Simulation summary

With SevenNet-0 (machine-learned potential), we obtain for a copper substitutional on tin (Cu_Sn) in Sn2Pb6S7Se (space group #47) (sublattice concentration 1/4) (remark: doubtful: the cell's symmetry or starting geometry may have kept it from a lower structure) a substitution energy E_sub of 1.1 eV.
Calculations on a silicon substitutional on germanium (Si_Ge) in Cu2YMg2Ge2 (space group #166) (sublattice concentration 1/14) with PBEsol yield an electronic density of states near the Fermi level (within about 0.4 eV) of 0.205 states/eV per atom.
With optB88-vdW, we obtain for the (11-20) surface of CoNi2InSb (space group P-6m2) (6.2 Å film) an electronic density of states near the Fermi level (within about 0.2 eV) of 0.997 states/eV per atom.
Calculations on Co5Mo2Cr (space group #65) with PBEsol yield an electronic density of states near the Fermi level (within about 0.4 eV) of 1.044 states/eV per atom, a spin polarization ratio near the Fermi energy of -1.30 %, a polycrystalline shear modulus in the Voigt-Reuss-Hill approximation of 143.5 GPa, an isotropic Young's modulus in the Voigt–Reuss–Hill (VRH) scheme of 368.5 GPa, a largest local spin magnetic moment μ_spin of 0.356 μB and a Poisson's ratio (Hill) of 0.284.
With MEAM (force field), we obtain for Mn3Fe4Co (space group Pmm2) a transverse elastic wave velocity in the polycrystal of 2.452 km s⁻¹ and an elastic Debye temperature θ_D of 360.6 K.
Calculations on a sheet of SiTe2 with HSE06 yield a computed maximum gap around the Fermi energy of 2.210 eV and a computed HOMO-LUMO gap of 2.210 eV.
With r²SCAN+rVV10, we obtain for IrAl3 (space group P63/mmc) an electronic density of states near the Fermi level (within about 0.4 eV) of 0.192 states/eV per atom.
With BEEF-vdW, we obtain for Ni4Ru (010) (space group #71) (slab thickness = 7.1 Å) an electronic density of states near the Fermi level (within about 0.2 eV) of 1.878 states/eV per atom.
Calculations on a neutral zinc antisite on the magnesium site (Zn_Mg) in Zn2Ag5Mg (space group #140) (32-atom supercell) with r²SCAN+SOC yield an electronic density of states near the Fermi level (within about 0.4 eV) of 0.259 states/eV per atom.
With optB88-vdW, we obtain for a gold substitutional on palladium (Au_Pd) (site 2 of 3) in ZnPd4Ba2As3 (space group #115) (sublattice concentration 1/16) (remark: doubtful: it includes the strain energy of another functional's geometry) a substitution energy E_sub of 0.3 eV.
Calculations on a selenium substitutional on copper (Se_Cu) (site 1 of 2) in luzonite (Cu3AsS4) (sublattice concentration 1/12) with vdW-DF2 yield an electronic density of states near the Fermi level (within about 0.4 eV) of 0.396 states/eV per atom.
With PBEsol, we obtain for IrRb4O4 (space group #87) (remark: not the ground state) a B_0 of 25 GPa.
Calculations on PtCo8Rh2 (space group #12) with HISS (remark: doubtful: the run may have ended in a false, metastable or unconverged electronic or spin state) yield a total magnetic moment per atom of 1.7 μ_B/atom.
Calculations on Ca4AgAu3Pb8 (space group I-42m) with HISS (remark: doubtful: it includes the strain energy of another functional's geometry) yield a ΔE_mix vs. P4/nmm CaAgPb2 and P4/nmm CaAuPb2 of -2.157 meV per atom.
With vdW-DF2, we obtain for the (100) surface of Sc4AsSe3 (space group I4/mmm) (5.4 Å film) an E_vac − E_F of 3.7 eV.
Calculations on CuV5 (010) (space group #65) (slab thickness = 6.0 Å) with HSE06 yield a computed electronic band gap of 0.0 eV.
Calculations on Pb6Te3Se2S (space group #25) with PBEsol yield a cell volume per atom of 30 Å³/atom.
Calculations on GaScMg (space group #216) with HSE06 yield a computed direct gap E_g,dir of 0.584 eV.
Calculations on Te substituting for Se in LaPd4Se2 (space group P42/mnm) (1 in 8) with optB88-vdW (remark: doubtful: it includes the strain energy of another functional's geometry) yield a substitution energy E_sub of 0.1 eV.
Calculations on Cr2Nb2HfN5 (space group #160) with OFR2 (remark: doubtful: the cells may differ in a second way, such as a distortion that only some of them made, so their differences needn't come from the stated change) yield an electronic density of states near the Fermi level (within about 0.4 eV) of 0.418 states/eV per atom and a spin polarization ratio near the Fermi energy of 11.02 %.
Calculations on Bi2SrLi4 (space group #166) with r²SCAN+rVV10 yield a hole effective mass (harmonic mean over directions) of 0.221 m0.
With PBEsol, we obtain for the (11-20) face of magnesium hexafluorostannate (MgSnF6) (space group #148) (slab thickness = 8.0 Å) an IP of 9.5 eV.
With SOGGA, we obtain for a copper substitutional on platinum (Cu_Pt) in filled skutterudite Pt4BaGe12 (sublattice concentration 1/8) (remark: doubtful: it includes the strain energy of another functional's geometry) a substitution energy E_sub of 1.5 eV.
With HSE06, we obtain for a neutral indium antisite on the zinc site (In_Zn) in InZn3Ag3 (space group #176) (pure-element reservoirs, 28-atom supercell) (remark: doubtful: it includes the strain energy of another functional's geometry) a defect formation enthalpy ΔH_f of 0.4 eV.
With r2SCAN, we obtain for a gallium substitutional on aluminum (Ga_Al) in Al2Pd5Y (space group #69) (sublattice concentration 1/8) a cell parameter along the c axis of 14.89 angstrom, an average of the 12 shortest interatomic distances from the doping site of 2.699 angstrom and a relative change in volume per atom of 0.098 %.
With N12, we obtain for MgBa2S2I2 (space group #139) a static ε_r of 12.
With PBEsol, we obtain for the (10-10) surface of RuCoCu (space group P-3m1) (8.9 Å film) an E_vac − E_F of 4.8 eV.
With vdW-DF2, we obtain for GaMn6V5 (space group #12) (remark: doubtful) an electronic density of states near the Fermi level (within about 0.4 eV) of 0.712 states/eV per atom, a spin polarization ratio near the Fermi energy of -41.95 % and a largest local spin magnetic moment μ_spin of 0.940 μB.
With MACE-MPA-0+D3(BJ) (machine-learned potential), we obtain for Sb2STe2 (space group #6) an enthalpy of formation of -0.2 eV per atom.
Calculations on a neutral aluminum antisite on the copper site (Al_Cu) (site 2 of 3) in Al2Cu3Ti5 (space group #156) (40-atom supercell) with HSE06 yield an electronic density of states near the Fermi level (within about 0.4 eV) of 0.527 states/eV per atom.
Calculations on AgCoLa2 (010) (space group #11) (slab thickness = 11.1 Å) with r²SCAN+rVV10 yield an E_vac − E_F of 2.8 eV.
Calculations on a two-dimensional crystal of indium sulfide (In2S3) (space group #8) (number of layers: 1) with mTASK (remark: doubtful) yield an IP of 7.0 eV.